Task: estimate the DFT-r2SCAN result for Eu2PBr (space group R-3m) (-1% uniaxial strain along [11-20]) (remark: doubtful: the average over energy may be far from the value at the Fermi level itself, and can even change the other way).
Answer: mean density of states in a window of roughly ±0.2 eV centred on E$_F$ 1.768 states/eV per atom

Task: estimate the TM result for Sc2AlCo3 (space group R-3m).
Answer: mean density of states in a window of roughly ±0.2 eV centred on E$_F$ 1.132 states/eV per atom

Q: What does DFT-r2SCAN give for AlMn$_4$Ti (space group F$\bar{4}$3m)?
A: The mean density of states in a window of roughly ±0.2 eV centred on E$_F$ is 1.207 states/eV per atom.

Q: What does optB88-vdW give for AgZrHfMg (space group P4mm)?
A: The mean density of states in a window of roughly ±0.2 eV centred on E$_F$ is 0.520 states/eV per atom and the mean magnitude of the group velocity on the Fermi surface is 4.211 10⁵ m/s.

Task: estimate the DFT-r2SCAN result for TiOsFeAl (space group F-43m) (+1.2% biaxial strain in the (001) plane).
Answer: mean density of states in a window of roughly ±0.2 eV centred on E$_F$ 0.664 states/eV per atom, mean magnitude of the group velocity on the Fermi surface 2.522 10⁵ m/s, degree of spin polarisation around E$_F$ -87.14 %, max. atomic spin moment m$_s$ 1.481 μ_B, orbital magnetic moment of the most magnetic element 0.091 μ_B and strain energy per atom 3.485 meV per atom

Task: estimate the DFT (LDA) result for IrMn$_5$ (space group P4/mmm) (remark: doubtful).
Answer: mean density of states in a window of roughly ±0.2 eV centred on E$_F$ 1.601 states/eV per atom, degree of spin polarisation around E$_F$ -5.61 %, max. atomic spin moment m$_s$ 2.158 μ_B, magnetocrystalline anisotropy energy (positive for an easy axis) -0.187 meV per atom, MAE density (easy axis if positive) -2.553 MJ/m³ and orbital magnetic moment of the most magnetic element 0.015 μ_B

Q: What does DFT-PBEsol give for Ru$_7$Ir (space group Fm$\bar{3}$m) (shear strain of +0.75% between the [110] and [001] directions)?
A: The mean density of states in a window of roughly ±0.2 eV centred on E$_F$ is 0.979 states/eV per atom, the strain energy per atom is 0.667 meV per atom and the shear stress is 2.091 GPa.

Q: What does DFT (LDA) give for SnU (space group Pm$\bar{3}$m)?
A: The mean density of states in a window of roughly ±0.2 eV centred on E$_F$ is 3.568 states/eV per atom, the mean magnitude of the group velocity on the Fermi surface is 1.291 10⁵ m/s, the degree of spin polarisation around E$_F$ is 62.71 % and the max. atomic spin moment m$_s$ is 2.173 μ_B.

Q: What does DFT-PBEsol give for TiWRu3Al3 (space group Pmm2)?
A: The mean density of states in a window of roughly ±0.2 eV centred on E$_F$ is 0.759 states/eV per atom.

Task: estimate the DFT-PBEsol result for IrCo$_2$TiSi$_5$ (space group P3m1).
Answer: mean density of states in a window of roughly ±0.2 eV centred on E$_F$ 0.541 states/eV per atom

Q: What does DFT-r2SCAN give for MoSi (space group P213)?
A: The mean density of states in a window of roughly ±0.2 eV centred on E$_F$ is 0.633 states/eV per atom, the shear modulus (VRH average) is 122.6 GPa, the Hill-averaged Young's modulus is 311.1 GPa, the single-crystal elastic constant C11 is 391.7 GPa, the single-crystal elastic constant C12 is 140.2 GPa and the single-crystal elastic constant C44 is 120.6 GPa.

Q: What does r²SCAN+rVV10 give for PtPd2Ge4 (space group R-3m)?
A: The mean density of states in a window of roughly ±0.2 eV centred on E$_F$ is 0.334 states/eV per atom.

Q: What does r²SCAN+rVV10 give for L11 CuPt (space group R$\bar{3}$m) (-0.5% [11$\bar{2}$0] uniaxial strain)?
A: The mean density of states in a window of roughly ±0.2 eV centred on E$_F$ is 0.390 states/eV per atom and the mean magnitude of the group velocity on the Fermi surface is 8.026 10⁵ m/s.

Task: estimate the DFT-r2SCAN result for Sr6In2O (space group Fm-3m) (-0.5% uniaxial strain along [111]).
Answer: mean density of states in a window of roughly ±0.2 eV centred on E$_F$ 1.124 states/eV per atom, strain energy per atom 0.135 meV per atom and uniaxial stress σ (positive in tension) -0.266 GPa

Task: estimate the DFT (LDA) result for NiMn$_4$Ta$_5$ (space group P4/mmm) (at 16 GPa).
Answer: mean density of states in a window of roughly ±0.2 eV centred on E$_F$ 0.561 states/eV per atom

Q: What does DFT (LDA) give for Sc3O (space group P6322)?
A: The mean density of states in a window of roughly ±0.2 eV centred on E$_F$ is 1.472 states/eV per atom.